Crystal & Space group & Method & Remark & Energy of formation [eV/atom] \\
\hline
CuCdHgGaSe4 & I-4 & WC & doubtful: it includes the strain energy of another functional's geometry & -0.41 \\
BaAgBiS₃ & No. 11 & SCAN & doubtful: it includes the strain energy of another functional's geometry & -1.01 \\